Simulation summary

Task: estimate the r2SCAN+D3(BJ) result for CH4N2O (P2_12_12) (P = 1 GPa).
Answer: lowest zone-center optical phonon frequency (negative if imaginary) 82.35 cm-1

Q: What does SevenNet-0+D3(BJ) (machine-learned potential) give for Al6GaN8Sc (P3m1)?
A: The lowest zone-center optical phonon frequency (negative if imaginary) is 66.07 cm-1.

Task: estimate the MACE-MPA-0 (machine-learned potential) result for MoO4Tl (Cmmm).
Answer: lowest zone-center optical phonon frequency (negative if imaginary) 68.55 cm-1

Q: What does MACE-MPA-0 (machine-learned potential) give for Al3CoNi3Pt (P4mm)?
A: The lowest zone-center optical phonon frequency (negative if imaginary) is 83.64 cm-1.

Q: What does PET-OMat-S (machine-learned potential) give for Ca2Cd3Cu2 (C2/m)?
A: The lowest zone-center optical phonon frequency (negative if imaginary) is 65.09 cm-1.

Task: estimate the r2SCAN+D3(BJ) result for B4CCl6O (R3m) (P = 0.5 GPa).
Answer: lowest zone-center optical phonon frequency (negative if imaginary) 36.84 cm-1

Task: estimate the SevenNet-0 (machine-learned potential) result for Hf6NO (R-3).
Answer: lowest zone-center optical phonon frequency (negative if imaginary) 65.65 cm-1

Task: estimate the PET-OMat-S (machine-learned potential) result for Cd6S5Se (P31m).
Answer: lowest zone-center optical phonon frequency (negative if imaginary) 41.83 cm-1

Task: estimate the HSE12 result for FeMgSc2 (P4/mmm).
Answer: lowest zone-center optical phonon frequency (negative if imaginary) 171.8 cm-1

Q: What does GGA-PBEsol give for CaSi2 (P4_332)?
A: The lowest zone-center optical phonon frequency (negative if imaginary) is 60.80 cm-1.

Task: estimate the PET-MAD-S 1.6 (machine-learned potential) result for Pd5AuSb (P4/mmm).
Answer: lowest zone-center optical phonon frequency (negative if imaginary) 84.46 cm-1

Q: What does vdW-DF-C09 give for CdCl2Mg (C2/m)?
A: The lowest zone-center optical phonon frequency (negative if imaginary) is 39.17 cm-1.

Q: What does PET-OMat-S (machine-learned potential) give for Ag5Ta (P-62m)?
A: The lowest zone-center optical phonon frequency (negative if imaginary) is 66.26 cm-1.

Q: What does SevenNet-0 (machine-learned potential) give for LuNbS4 (C2/c)?
A: The lowest zone-center optical phonon frequency (negative if imaginary) is 58.18 cm-1.

Task: estimate the PET-OMAD-S (machine-learned potential) result for NbSb2Sr (R-3m).
Answer: lowest zone-center optical phonon frequency (negative if imaginary) 91.77 cm-1

Task: estimate the SevenNet-l3i5 (machine-learned potential) result for AuIO2Sr2 (R-3m).
Answer: lowest zone-center optical phonon frequency (negative if imaginary) 43.96 cm-1